Computed values

Crystal; Symmetry; Method; Result
CoRhPt2; Cmmm; r2SCAN; cell volume per atom 14.0 A^3/atom
Ba2 N2 S1; C2/c; r²SCAN+rVV10 shifted to the HSE06 gap; "real part of the refractive index at 589 nm with the electric field 6° off the b axis 3.91; refractive index (589 nm, nearly ⊥ ab plane) 2.68; index of refraction at 5° to the a-axis for a wavelength of 589 nm 2.69"
Hf3 Mn1 Te8; R-3m; r²SCAN+rVV10; cell volume per atom 30.7 A^3/atom
C24H30O18P6Tb2; P-1; r²SCAN+rVV10 shifted to the HSE06 gap; "principal index of refraction at λ = 589 nm with vibration direction 27° from c 1.62; real part of the refractive index at 589 nm with the electric field 54° off the b axis 1.72; refractive index at 589 nm for light polarized in a second direction, also 54° from b 1.83"
Ag1 Sb4 Te7; P-3m1; r²SCAN+rVV10; "interband contribution to ε2 at 3 eV 21; interband contribution to ε2 at 5 eV 2.9"
FeCo2ZnC; C2/m; HSE06; calculated E_gap 0.00 eV
Os3 Sc2 Si3 Zr1; Amm2; r2SCAN; "N(EF) including spin-orbit coupling 0.25 per eV per atom; E_coh (SOC) 6.53 eV atom⁻¹"
Cr1 Ga2 Ti8; Immm; r2SCAN; "intraband plasma frequency 1.68 eV; RMS Fermi velocity 1.56 ×10⁵ m/s; product of resistivity and mean free path 28.7 ×10⁻¹⁶ Ω m²; lowest Drude plasma frequency 1.37 eV; maximum plasma energy ħω_p 2.00 eV; ρ0λ along the best axis 20.7 ×10⁻¹⁶ Ω m²"